| formula | symmetry | case | theory | remark | result |
|---|---|---|---|---|---|
| In-As bond breaking by H2O in the water-solvated In(OH)2(H2O)-AsH2 cluster model of InAs | - | 6 further explicit waters, in pure water, hydrolysis | ωB97M-V/C-PCM//B3LYP-D4 | this method missed its lab check; the metal has fewer neighbors than in many solids, so may react far more easily than its film; the metal may hold too few waters; ωB97M-V's barriers on metals are below measured ones | Gibbs energy of activation at 25 °C taken as the largest increase from the reactants or any preceding minimum 131.5 kJ/mol; log10(k_Eyring/s⁻¹) per bond at 25 °C in pure water -10.2 |
| HfO2 | #29 | complex of C substituting for O and Ti substituting for Hf, charge +1, spin 1/2, on the O site with 3 Hf at a mean 2.10 Å, about C1 symmetry, nucleus: Hf with 7 O at 2.09 to 2.27 Å, 3.11 Å from the atom with the most spin | HSE06 | hardly checked against measurements for such a metal; this charge is never the stable one; the electron may be partly the host's own; the isotropic part lacks core polarization | principal component of A(¹⁷⁷Hf) with the smallest absolute value 17.4 MHz; ¹⁷⁷Hf principal hyperfine coupling constant (middle by magnitude) 17.8 MHz; ¹⁷⁷Hf principal hyperfine coupling constant (largest in magnitude) 21.9 MHz |
| MoS2 | - | struck Mo lattice atom, 2H polytype, bonded to 6 S, 150-atom cell at 0 K, at r2SCAN+rVV10's lattice, kicked along [-1 0.73 0.27 -0.02], 55° from pointing at a bonded neighbour, on a line that passes 0.8 Å from the Mo atom 3.1 Å ahead, one trajectory after a recoil of 42.8 eV | r2SCAN molecular dynamics | - | primary knock-on atom (PKA) kinetic energy E_k at a simulation time of 763.85 fs 0.32 eV; primary knock-on atom (PKA) kinetic energy E_k at a simulation time of 1147.28 fs 0.02 eV |
| (2×2)-O_fcc/Ir(111) at θ_O = 0.25 | - | C atom (in C3CoNO4; bonded to O and Co, and to Ir of the surface) of reacted Co(CO)3(NO) (split into C2CoNO3 (on Ir) and CO (on Ir and O)), coverage 0.98 per nm² | r2SCAN+rVV10 | other products may be lower | C–O bond length 1.17 angstrom; C–Co bond length 1.98 angstrom; distance from adsorbate C to the bonded surface Ir atom 1.96 angstrom; height z (z = 0 at the top heavy atom of the adsorbate-free surface) 0.9 angstrom |
| MgZnO2 | Pmc21 | Ni on Mg's site, an ordered alloy | HSE06 | this method missed its lab check | max. stable charge state q 1 e; minimum stable charge q_min 0.00 e |
| am-SiO2 with a surface OH concentration of 4.1 per nm² | - | C atom (in C12H28HfO4; bonded to H, O and 2 C; C-O 1.41 Å, C-C 1.52 Å; one of 3 alike) of reacted Hf(OiPr)4 (split into C9H21HfO3 (on O) and C3H7O (on Si)), coverage 0.34 per nm² | PBEsol ΔSCF on r2SCAN+rVV10 geometries | its lab check passed, but had no case like this; one small patch, and a learned potential made the glass; the surface is metastable, as it has a lower form; other products may be lower | C 1s BE (vs. E_vac of the adsorbate-free surface, one-point calibration to experiment) 291.71 eV |
| pristine InP(110) | - | F atom (in F5W; bonded to W; F-W 1.90 Å; one of 4 alike) of the adsorbed product of the step WF6 → WF5* + F*, coverage 0.68 per nm² | PBEsol ΔSCF on r2SCAN+rVV10 geometries | not checked against measurements; the product may have lower forms; less sure, as electrons probably drifted into a level that the hole pulls down | F 1s core-electron binding energy shift (ΔCEBE) relative to F bound to W in an isolated WF6 molecule -3.19 eV |
| *CH2N(CH2)CH2CH2N → *CH2CH2N(CH2)CH2 + *N on Ni2Al3(10-11) (Al-terminated) | - | - | r2SCAN+rVV10//rev-vdW-DF2 | not checked against measurements | ΔE of reaction with adsorbates at infinite separation -0.85 eV |
| amorphous In-Ga-Zn oxide (In:Ga:Zn = 2:1:3) | - | O atom (bonded to 4 Zn; 3.78 Å from the defect) at an O vacancy holding two H (charge +2; as one H on metal and a hydroxyl; the missing O was bonded to 2 In and 2 Zn; nearest metals In at 2.1 Å, In at 2.2 Å, Zn at 2.6 Å, Zn at 3.1 Å and Zn at 3.2 Å) | r2SCAN | such values missed their lab check; a learned potential made the glass; the sign means little, as η is near 1 | ¹⁷O quadrupole coupling constant (C_Q) 1.31 MHz; electric field gradient asymmetry parameter 0.94 |
| the reaction Pt(acac)2(g) + 3/2 SiH4(g) → Pt(s) + 3/2 SiH3OC(CH3)(CHC(CH3)(O))(g) + 1/2 CH3C(CH2)OH(g) + 1/4 C2H4(g) + 1/2 HCHO(g) | - | acac: acetylacetonate | rev-vdW-DF2 | this method missed its lab check, putting depositions too far uphill | electronic contribution to the reaction energy -1.10 eV; Gibbs free energy of reaction at 200 °C and 1 bar partial pressure of each gas -1.47 eV; Gibbs free energy of reaction at 300 °C and 1 bar partial pressure of each gas -1.56 eV; Gibbs free energy of reaction at 400 °C and 1 bar partial pressure of each gas -1.65 eV |
| Nb ad-cluster of 4 atoms on Al(111) | - | unreacted with the surface | r2SCAN+rVV10 in VASP | this method missed its lab check; rests on an intact structure that is metastable against reacting with the surface | E(heaped or upright) − E(flat-lying) 0.89 eV |
| aqueous reaction H2O + Sn(OH)(OSnOH) → Sn(OH)2 + Sn(OH)2 | - | undissociated molecules at 1 mol/L in pure water, no explicit solvent | LC-ωPBE-D3(BJ)/SMD//B3LYP-D4 | checked against only a few measurements | reaction Gibbs energy Δ_rG at 25 °C -6.1 kJ/mol |
| MgZn7Se8 | #216 | Cr substituting for Mg, an ordered alloy | r2SCAN | - | on-site magnetic moment of Cr in the 0 charge state, integrated over the PAW sphere 3.36 μB; on-site magnetic moment of Cr in the -1 charge state, integrated over the PAW sphere 3.73 μB |
| amorphous Ga-Zn oxide (Ga:Zn = 1:1) | - | O atom (bonded to 1 Ga and 2 Zn at 1.80 to 1.95 Å) (the highest in coupling of 3 such), defect-free, quenched sample 6 | r2SCAN | such values missed their lab check; a learned potential made the glass | ¹⁷O quadrupole coupling constant (C_Q) 4.83 MHz; electric field gradient asymmetry parameter 0.44 |
| TaCp(CO)4 adsorbed on N-terminated ε-TaN(10-11) | - | - | rev-vdW-DF2 | - | adsorption-induced change in zero-point energy -0.11 eV; sum of net atomic Bader charges over the adsorbate -2.07 e; ΔΦ_ads at an area of 1.96 nm² per adsorbate 0.25 eV; harmonic ν_max of the adsorbate 3130 cm-1 |
| amorphous GeO2 | - | reaction Ge-O + HBr → Ge-Br + H-O of one molecule with one Ge-O bond, at one 1.74 Å bond picked for a low product, with the attacked Ge bonded to 4 O, and the leaving O to 2 Ge at an angle of 136° to the bond, at the transition state | r2SCAN+rVV10 | a learned potential made the glass; the attacked bond doesn't fully break | imag. freq. (rest of host fixed) 348 cm-1; leaving-group distance d(Ge–O_lg) at the attacked Ge 1.83 angstrom; d(Ge–Br) between the attacked atom and the Br from the molecule 2.97 angstrom; r(Br_mol···H_transferred) 1.74 angstrom; interatomic distance between the departing O and the migrating H 1.19 angstrom |
| GeSe2 (amorphous) | - | reaction Ge-Se + H2S → Ge-SH + H-Se of one molecule with one Ge-Se bond, at one 2.4 Å bond picked for a low transition state, with the attacked Ge bonded to 4 Se, and the leaving Se to 2 Ge at an angle of 81° to the bond | transition-state theory on r2SCAN+rVV10 | not checked against measurements; a learned potential made the glass; may be several orders of magnitude too high; no tunnelling or back reaction | base-10 logarithm of the unimolecular rate constant in s⁻¹ for reaction of the pre-reactive complex at 25 °C -5.0; log10 of the rate in s⁻¹, normalized per bond, at the equilibrium gas loading for 1 bar and 25 °C -5.6 |
| GaN(10-10) (initially clean) + 2.0 HBr(ads) per nm² | - | 0.99 nm² cell | r2SCAN+rVV10 | from a provisional projection | ⟨ICOHP⟩ of intact N–Ga back bonds, before modification, surface N sites taking up 1 added H -7.05 eV; mean ICOHP of the intact N–Ga back bonds after modification, for surface N bonded to 1 added H -5.63 eV |
| the reaction NH3* + I* → NH2* + HI* on Al/Cu-terminated θ-CuAl2(101) | - | - | RPBE//rev-vdW-DF2 | not checked against measurements | ΔE of reaction with adsorbates at infinite separation 1.36 eV |
| lateral N transport along the coincidence interface of the (111) face of Rh with the Si-terminated (111) face of 3C-SiC | - | matched at 4:3 surface cells, rotated by 30°, SiC strained by 0.7% and 0.7% | PBEsol | the same calculation in r2SCAN missed its lab check; an idealized interface | ΔE for moving the solute from its most stable bulk Rh site to the segregation site (negative = downhill) -0.84 eV |
| Mg(C5H5)2/Ti(0001) (clean surface) | - | coverage 0.84 per nm², intact | vdW-DF2 | at best metastable, as a reacted form is lower in r2SCAN+rVV10 | shortest C_ads–Ti_surf bond distance 2.13 angstrom |
| reaction SiH3N(CH3)2* → SiH2N(CH3)2* + H* on Si-terminated tetragonal MoSi2(112) precovered with 3.6 (Cp) per nm² | - | 1.65 nm² cell | harmonic transition-state theory on optB88-vdW//rev-vdW-DF2 | the same calculation in rev-vdW-DF2 missed its lab check on clean surfaces' barriers; the layer rearranges into a higher form than its reference, and a lower one may exist; the search may have missed a lower arrangement of the layer; may be too fast, as any rise to the separated fragments isn't counted | log10 of the forward rate constant in s⁻¹ at 200 °C -2.7; log10 of the forward rate constant in s⁻¹ at 300 °C -0.5; log10 of the forward rate constant in s⁻¹ at 400 °C 1.0; log10 of the probability of reaction per impinging gas molecule at 300 °C, provided the layer does not block it -12.6 |
| diamond cubic Si | #227 | complex of substitutional Bi and substitutional Pt, charge 0, spin 1/2, about Cs symmetry, nucleus: Si with 4 Si at 2.34 to 2.36 Å, 3.61 Å from the atom with the most spin, mean of 2 alike | r2SCAN on HSE06 geometries | the ground state is unsure; the isotropic part lacks core polarization | A_iso(²⁹Si) -15.9 MHz; anisotropic ²⁹Si hyperfine constant b (A∥ = a + 2b) -2.41 MHz |
| single Mn atom on suspended single-layer 1T-SnS2 with one V_S in the top face | - | - | RPBE on r2SCAN+rVV10 geometries | the same calculation in r2SCAN+rVV10 missed its lab check; a lower state that displaces an atom of the sheet isn't counted | energy of the lowest-energy site referenced to the adatom on the pristine sheet -1.10 eV |
| reaction Rh(acac)(cod)* → Rh(CH3C(O)CHC(CH2)O)(cod)* + H* on Rh(111) precovered with 23.5 B per nm² | - | 1.57 nm² cell, acac: acetylacetonate, cod: 1,5-cyclooctadiene | RPBE//rev-vdW-DF2 | the surface itself rearranges; an adsorbed state may be short-lived; the layer has a lower arrangement that the search missed; the search may have missed a lower arrangement of the layer | E_a from the adsorbed reactant 1.38 eV |
| non-crystalline In–Ga–Zn oxide with [In]:[Ga]:[Zn] = 10:1:1 | - | In atom (bonded to 6 O; to 5 O without the defect; 3.04 Å from the defect) at an O vacancy with one H 3.1 Å away (charge -1; as H on metal; the missing O was bonded to 4 In; the metals nearest to the vacant site are In at 1.7 Å, In at 1.9 Å, In at 2.2 Å, In at 3.1 Å and In at 3.7 Å) | LAK on r2SCAN geometries | such values missed their lab check, which had only other elements; a learned potential made the glass; it may ionize in a larger cell; metals trap two of the electrons, and in HSE06 such forms are almost never as stable as charge +1 | ¹¹⁵In quadrupole coupling C_Q (eQV_zz/h) -269 MHz |
| bare GaAs(110) | - | N atom (bonded to 2 C and Ta; one of 4 alike) of intact adsorbed Ta(NMe2)5, coverage 0.74 per nm² | r2SCAN on r2SCAN+rVV10 geometries | - | ground-state Bader charge of N -1.23 e; Bader atomic charge q(N) in the core-hole final state, hole charge counted -1.18 e; adsorbate's uptake of Bader electrons in response to core ionisation (overstates the charge transfer) 0.17; max–min spread in initial-state N 1s chemical shifts among like atoms 0.48 eV |
| PtSSe/PtS2 stack with the upper layer slid 5/12 of the long diagonal away from AbC CbA stacking, PtSSe uppermost in S-Pt-Se order from the bottom | - | sites lettered from the bottom, anions in capitals, strained to a common lattice, AbC AcB is at 1/3 | r2SCAN+rVV10 | not checked against measurements | relative energy ΔE (reference: AbC AcB stacking) 14.35 meV per unit cell; interlayer spacing d (between the facing atomic planes) 2.944 angstrom; Δφ (electrostatic potential in vacuum, above minus below) 772.5 mV |
| Zn on Se's site in free-standing monolayer 2H-WSe2 | - | - | dielectric-dependent range-separated hybrid r2SCAN | - | thermodynamically stable charge state with the Fermi level at mid-gap 0.00 e; upper limit of the stable charge-state range 1 e; most negative thermodynamically stable charge -1 e |
| β-phase Ga2O3 (010) facet with a hydroxyl layer of 5.8 terminally bound and 5.8 bridge-bonded OH per nm² | - | C atom (in C2H3O2; bonded to 3 H and C) of the adsorbed product of the step OH* + AcOH → OAc* + H2O, coverage 0.73 per nm² | r2SCAN ΔSCF on r2SCAN+rVV10 geometries | its lab check passed, but had no case like this; the product may have lower forms | C 1s BE (vs. E_vac of the adsorbate-free surface, one-point calibration to experiment) 290.70 eV |
| a shorted capacitor of wurtzite Al0.67Sc0.33N (0001) between Pt(111) electrodes | - | 8 cation planes thick, ordered alloy with zigzag chains of the rarer cation, fcc Pt strained to fit the film, abrupt single-domain model, with Nb in place of the metal of the electrode's first plane at its top interface, polarized toward the top interface | r2SCAN+rVV10 | not checked against measurements | bulk-averaged out-of-plane polar cation–anion offset Δz_bulk 0.50 angstrom |
| a-GaZnO (Ga:Zn = 1:2) | - | O atom (bonded to 4 Zn; 3.55 Å from the defect) at interstitial H (charge -1; as a hydroxyl; nearest metals Zn at 2.4 Å, Ga at 2.6 Å, Zn at 2.6 Å, Ga at 2.6 Å and Zn at 3.0 Å) | r2SCAN | not checked against measurements; a learned potential made the glass; metals trap two of the electrons, and in HSE06 such forms are almost never as stable as charge +1; without the cell's charged background, about 0.2 eV higher per unit of positive charge; with the core hole its sign may differ | initial-state O 1s core-level binding energy shift relative to the O average in the defect-free film -0.33 eV; initial-state O 1s core-level binding energy shift relative to the same atom in the defect-free structure -0.26 eV |